Q: What does r2SCAN+rVV10 give for Bi4Cu4Se9 in Pnma?
A: The magnetic moment is 0.00 μB/atom.

Q: What does r2SCAN+rVV10 give for MAX-phase Ta2GaC?
A: The magnetic moment is 0.00 μB/atom.

Task: estimate the DFT-r2SCAN result for CuCrHfSe4 in Imma, no. 74.
Answer: magnetic moment 0.00 μB/atom

Q: What does r2SCAN+rVV10 give for Ag2HgGeTeS3 in Cm, no. 8?
A: The magnetic moment is 0.00 μB/atom.